DFT results

r2SCAN + T-matrix and Boltzmann transport gives tungsten on the tin site (WSn) in rutile tin(IV) oxide (+2 charge state, excluding phonon scattering by free carriers, isotropic average) (remark: this method missed its lab check on dopants that give free carriers; the defect's scattering is probably a little low; the change in the bonds probably reaches beyond the atoms calculated) a threshold defect concentration (lowering the lattice thermal conductivity at 300 K by 10%) of 1.9e+19 cm⁻³ and a threshold defect concentration (lowering the lattice thermal conductivity at 300 K by 50%) of 3e+20 cm⁻³.
HSE06 (partly with r2SCAN force constants) + T-matrix and Boltzmann transport gives gallium on the silicon site (GaSi) in β-trisilicon tetranitride (P63/m, no. 176) (-1 charge state, excluding phonon scattering by free carriers, isotropic average) (remark: the same calculation in r2SCAN missed its lab check on dopants that give free carriers; the defect's scattering is probably a little low; this method makes the pure crystal's conductivity far too high; a defect's relative effect may be much too large) a threshold defect concentration (lowering the lattice thermal conductivity at 300 K by 10%) of 5e+18 cm⁻³ and a threshold defect concentration (lowering the lattice thermal conductivity at 300 K by 50%) of 7.8e+19 cm⁻³.
HSE06 (partly with r2SCAN force constants) + T-matrix and Boltzmann transport gives beryllium on the zinc site (BeZn) in wurtzite zinc monoxide (P63mc, no. 186) (charge state 0, orientational average) (remark: the same calculation in r2SCAN missed its lab check) a threshold defect concentration (lowering the lattice thermal conductivity at 300 K by 10%) of 4.7e+19 cm⁻³ and a threshold defect concentration (lowering the lattice thermal conductivity at 300 K by 50%) of 5.8e+20 cm⁻³.
HSE06 (partly with r2SCAN force constants) + T-matrix and Boltzmann transport predicts that phosphorus on the boron site (PB) in cubic boron nitride (charge state +2, free-carrier scattering neglected) (remark: the same calculation in r2SCAN missed its lab check on dopants that give free carriers; the defect's scattering is probably a little low) has a threshold defect concentration (lowering the lattice thermal conductivity at 300 K by 10%) of 1.1e+19 cm⁻³ and a threshold defect concentration (lowering the lattice thermal conductivity at 300 K by 50%) of 1.8e+20 cm⁻³.
r2SCAN + T-matrix and Boltzmann transport predicts that oxygen on the carbon site (OC) in 4H-carborundum (4H, hexagonal carbon site, +2 charge state, electron-phonon scattering neglected, isotropic average) (remark: this method missed its lab check on dopants that give free carriers; the defect's scattering is probably a little low) has a threshold defect concentration (lowering the lattice thermal conductivity at 300 K by 10%) of 6.8e+18 cm⁻³ and a threshold defect concentration (lowering the lattice thermal conductivity at 300 K by 50%) of 1.5e+20 cm⁻³.
PBEsol (partly with r2SCAN force constants) + T-matrix and Boltzmann transport predicts that the lithium interstitial (Li_{i}) in cubic diamond (carbon) (charge state -1, free-carrier scattering neglected) (remark: the same calculation in r2SCAN missed its lab check on dopants that give free carriers; from a small supercell, whose images affect the defect strongly) has a threshold defect concentration (lowering the lattice thermal conductivity at 300 K by 10%) of 2.9e+18 cm⁻³ and a threshold defect concentration (lowering the lattice thermal conductivity at 300 K by 50%) of 4.3e+19 cm⁻³.
r2SCAN + T-matrix and Boltzmann transport predicts that titanium on the indium site (TiIn) in cubic indium monoarsenide (F-43m, no. 216) (charge state +1, free-carrier scattering neglected) (remark: this method missed its lab check on dopants that give free carriers; the defect's scattering is probably a little low; the host's gap nearly or wholly closes in this functional) has a threshold defect concentration (lowering the lattice thermal conductivity at 300 K by 10%) of 1.7e+19 cm⁻³ and a threshold defect concentration (lowering the lattice thermal conductivity at 300 K by 50%) of 2.5e+20 cm⁻³.
HSE06 (partly with r2SCAN force constants) + T-matrix and Boltzmann transport gives Er on Si's site in diamond cubic Si (Fd-3m) (charge -1, Er relaxed off the site, no free-carrier scattering) (remark: the same calculation in r2SCAN missed its lab check on dopants that give free carriers; from a small supercell, whose images affect the defect strongly; rough, as an atom is too loosely held to be harmonic) a threshold defect concentration (lowering the lattice thermal conductivity at 300 K by 10%) of 4.4e+17 cm⁻³ and a threshold defect concentration (lowering the lattice thermal conductivity at 300 K by 50%) of 1.6e+19 cm⁻³.
r2SCAN + T-matrix and Boltzmann transport predicts that La on B's site in cubic BAs (F-43m) (neutral, La relaxed off the site) (remark: this method missed its lab check; rough, as an atom is too loosely held to be harmonic; its structure depends on the supercell's size) has a threshold defect concentration (lowering the lattice thermal conductivity at 300 K by 10%) of 2.8e+17 cm⁻³ and a threshold defect concentration (lowering the lattice thermal conductivity at 300 K by 50%) of 2.8e+18 cm⁻³.
HSE06 (partly with r2SCAN force constants) + T-matrix and Boltzmann transport gives a vacancy on As's site in zinc-blende AlAs (F-43m) (charge +3, no free-carrier scattering) (remark: the same calculation in r2SCAN missed its lab check on dopants that give free carriers; the defect's scattering is probably a little low; a lower structure may have been missed; this charge state may not be the stable one) a threshold defect concentration (lowering the lattice thermal conductivity at 300 K by 10%) of 1.4e+18 cm⁻³ and a threshold defect concentration (lowering the lattice thermal conductivity at 300 K by 50%) of 1.7e+19 cm⁻³.
HSE06 (partly with r2SCAN force constants) + T-matrix and Boltzmann transport predicts that Na on Hf's site in monoclinic HfO2 (P21/c) (charge -3, no free-carrier scattering, averaged over directions) (remark: the same calculation in r2SCAN missed its lab check on dopants that give free carriers; the defect's scattering is probably a little low; the host's anharmonic force constants fit less well than usual) has a threshold defect concentration (lowering the lattice thermal conductivity at 300 K by 10%) of 4e+19 cm⁻³ and a threshold defect concentration (lowering the lattice thermal conductivity at 300 K by 50%) of 5.7e+20 cm⁻³.
HSE06 (partly with r2SCAN force constants) + T-matrix and Boltzmann transport gives a vacancy on P's site in zinc-blende InP (F-43m) (charge +3, no free-carrier scattering) (remark: the same calculation in r2SCAN missed its lab check on dopants that give free carriers; the defect's scattering is probably a little low; a lower structure may have been missed; this charge state may not be the stable one) a threshold defect concentration (lowering the lattice thermal conductivity at 300 K by 10%) of 5.7e+17 cm⁻³ and a threshold defect concentration (lowering the lattice thermal conductivity at 300 K by 50%) of 1.2e+19 cm⁻³.
r2SCAN + T-matrix and Boltzmann transport gives copper on the germanium site (CuGe) in zinc-blende Ge0.5Si0.5 (ordered structure, -1 charge state, electron-phonon scattering neglected) (remark: this method missed its lab check on dopants that give free carriers; rough, as its electronic state depends on the k-points; the real, disordered material conducts heat much less well; sensitive to a small gap between the defect's levels) a threshold defect concentration (lowering the lattice thermal conductivity at 300 K by 10%) of 5.2e+17 cm⁻³ and a threshold defect concentration (lowering the lattice thermal conductivity at 300 K by 50%) of 1.4e+19 cm⁻³.
HSE06 (partly with r2SCAN force constants) + T-matrix and Boltzmann transport gives magnesium on the gallium site (MgGa) in beta-gallium sesquioxide (C2/m, no. 12) (octahedrally coordinated Ga site, q = -1, without phonon-carrier scattering, orientation-averaged) (remark: the same calculation in r2SCAN missed its lab check on dopants that give free carriers; the defect's scattering is probably a little low) a threshold defect concentration (lowering the lattice thermal conductivity at 300 K by 10%) of 3e+20 cm⁻³.
r2SCAN + T-matrix and Boltzmann transport predicts that silicon on the zinc site (SiZn) in IGZO (R3m, no. 160) (orientationally averaged, ordered configuration, +2 charge state, without scattering by free carriers) (remark: this method missed its lab check on dopants that give free carriers; the defect's scattering is probably a little low; the real, disordered material conducts heat much less well) has a threshold defect concentration (lowering the lattice thermal conductivity at 300 K by 10%) of 1.9e+19 cm⁻³ and a threshold defect concentration (lowering the lattice thermal conductivity at 300 K by 50%) of 4.5e+20 cm⁻³.
PBEsol (partly with r2SCAN force constants) + T-matrix and Boltzmann transport gives antimony on the aluminum site (SbAl) in wurtzite aluminium nitride (P63mc, no. 186) (+2 charge state, excluding phonon scattering by free carriers, isotropic average) (remark: the same calculation in r2SCAN missed its lab check on dopants that give free carriers; the defect's scattering is probably a little low) a threshold defect concentration (lowering the lattice thermal conductivity at 300 K by 10%) of 2.7e+18 cm⁻³ and a threshold defect concentration (lowering the lattice thermal conductivity at 300 K by 50%) of 4.9e+19 cm⁻³.
r2SCAN + T-matrix and Boltzmann transport gives arsenic on the nitrogen site (AsN) in alpha-gallium mononitride (charge state 0, orientational average) (remark: this method missed its lab check) a threshold defect concentration (lowering the lattice thermal conductivity at 300 K by 10%) of 7.1e+18 cm⁻³ and a threshold defect concentration (lowering the lattice thermal conductivity at 300 K by 50%) of 1.2e+20 cm⁻³.
HSE06 (partly with r2SCAN force constants) + T-matrix and Boltzmann transport predicts that gold on the aluminum site (AuAl) in alpha-aluminum(III) oxide (defect charge -2, with off-site relaxation of Au, no phonon scattering by electrons or holes, mean over crystal directions) (remark: the same calculation in r2SCAN missed its lab check on dopants that give free carriers; the defect's scattering is probably a little low) has a threshold defect concentration (lowering the lattice thermal conductivity at 300 K by 10%) of 1.1e+19 cm⁻³ and a threshold defect concentration (lowering the lattice thermal conductivity at 300 K by 50%) of 1.9e+20 cm⁻³.
PBEsol (partly with r2SCAN force constants) + T-matrix and Boltzmann transport gives the copper interstitial (Cu_{i}) in zinc-blende aluminum monophosphide (F-43m, no. 216) (charge state +1, free-carrier scattering neglected) (remark: the same calculation in r2SCAN missed its lab check on dopants that give free carriers; the defect's scattering is probably a little low) a threshold defect concentration (lowering the lattice thermal conductivity at 300 K by 10%) of 3.2e+18 cm⁻³ and a threshold defect concentration (lowering the lattice thermal conductivity at 300 K by 50%) of 8.3e+19 cm⁻³.
PBEsol (partly with r2SCAN force constants) + T-matrix and Boltzmann transport gives the fluorine interstitial (F_{i}) in bixbyite diindium trioxide (Ia-3, no. 206) (charge state -1, free-carrier scattering neglected) (remark: the same calculation in r2SCAN missed its lab check on dopants that give free carriers; the defect's scattering is probably a little low) a threshold defect concentration (lowering the lattice thermal conductivity at 300 K by 10%) of 1.8e+20 cm⁻³.
r2SCAN + T-matrix and Boltzmann transport predicts that the aluminum interstitial (Al_{i}) in zinc-blende gallium monoarsenide (F-43m, no. 216) (charge state +3, free-carrier scattering neglected) (remark: this method missed its lab check on dopants that give free carriers; the defect's scattering is probably a little low) has a threshold defect concentration (lowering the lattice thermal conductivity at 300 K by 10%) of 1.3e+19 cm⁻³ and a threshold defect concentration (lowering the lattice thermal conductivity at 300 K by 50%) of 2.1e+20 cm⁻³.
PBEsol (partly with r2SCAN force constants) + T-matrix and Boltzmann transport gives O on Ge's site in diamond-cubic Ge (Fd-3m) (charge -1, 1 unpaired electron, O relaxed off the site, like an interstitial beside a vacancy, no free-carrier scattering) (remark: the same calculation in r2SCAN missed its lab check on dopants that give free carriers; leaves out scattering by the defect's spin or reorientation; from a small supercell, whose images affect the defect strongly; the host's gap nearly or wholly closes in this functional; rough, as an atom is too loosely held to be harmonic; the force constants are rough; sensitive to a small gap between the defect's levels) a threshold defect concentration (lowering the lattice thermal conductivity at 300 K by 10%) of 2.3e+18 cm⁻³ and a threshold defect concentration (lowering the lattice thermal conductivity at 300 K by 50%) of 4.1e+19 cm⁻³.
r2SCAN + T-matrix and Boltzmann transport gives aluminum vacancies in aluminium antimonide (F-43m, no. 216) (charge state -3, free-carrier scattering neglected) (remark: this method missed its lab check on dopants that give free carriers; the defect's scattering is probably a little low; the change in the bonds probably reaches beyond the atoms calculated; a lower structure may have been missed; this charge state may not be the stable one) a threshold defect concentration (lowering the lattice thermal conductivity at 300 K by 10%) of 1.8e+18 cm⁻³ and a threshold defect concentration (lowering the lattice thermal conductivity at 300 K by 50%) of 2.8e+19 cm⁻³.
PBEsol (partly with r2SCAN force constants) + T-matrix and Boltzmann transport predicts that antimony on the magnesium site (SbMg) in magnesium monoxide (Fm-3m, no. 225) (charge state +1, free-carrier scattering neglected) (remark: the same calculation in r2SCAN missed its lab check on dopants that give free carriers; the defect's scattering is probably a little low) has a threshold defect concentration (lowering the lattice thermal conductivity at 300 K by 10%) of 1.6e+19 cm⁻³ and a threshold defect concentration (lowering the lattice thermal conductivity at 300 K by 50%) of 2.4e+20 cm⁻³.
r2SCAN + T-matrix and Boltzmann transport predicts that lanthanum on the gallium site (LaGa) in zinc-blende gallium monophosphide (F-43m, no. 216) (neutral charge state) (remark: this method missed its lab check; rough, as an atom is too loosely held to be harmonic) has a threshold defect concentration (lowering the lattice thermal conductivity at 300 K by 10%) of 1.7e+18 cm⁻³ and a threshold defect concentration (lowering the lattice thermal conductivity at 300 K by 50%) of 2.3e+19 cm⁻³.